{"compound": "C", "system": "sheet, ε_biax = +1.5% in plane", "method": "PET-OMat-S (machine-learned potential)", "E(ε) − E(0) [meV/atom]": 14.66, "average in-plane stress σ2D (+ tensile, − compressive) [N/m]": 5.742}